* hemimorphite (Zn₄Si₂O₇(OH)₂·H₂O): MPB, on r2SCAN with the gap of HSE06 smallest centre-to-centre separation of a waveguide pair at λ = 1550 nm 5414 nm
* monoclinic bismuth nickel oxide BiNiO₃ [P2₁/c, No. 14]: r2SCAN+rVV10 volume 11.1 Å^3/atom